a photodiode's simulation (drift-diffusion, with HSE06's gap and AMSET on r2SCAN's bands) run on Na2ZnGeO4 (Pc, no. 7) (remark: for evenly absorbed light, since the calculation absorbs none) finished: PD bandwidth = 0.68 GHz, saturation photocurrent density = 187.7 A/cm²
a photodiode's simulation (drift-diffusion, with HSE06's gap and AMSET on r2SCAN's bands) run on KBiO2 (C2/c, no. 15) finished: PD bandwidth = 1.17 GHz, product of 3 dB bandwidth and QE = 1.17 GHz, saturation photocurrent density = 73.3 A/cm², quantum efficiency η at λ = 193 nm = 100 %